First-principles data

hydroxylated α-quartz SiO<sub>2</sub>(0001) (9.7 geminal silanols/nm²), etch step (*O)2Si(OH)2 + H3PO4(g) → (*O)Si(OH)2(OPO(OH)2) + *OH (H3PO4 breaking the Si-O back bond), 1.44 nm² cell by r²SCAN+rVV10 (remark: so low a frequency is only rough) => lower limit for the imaginary reaction-coordinate frequency of the activated complex 98 1/cm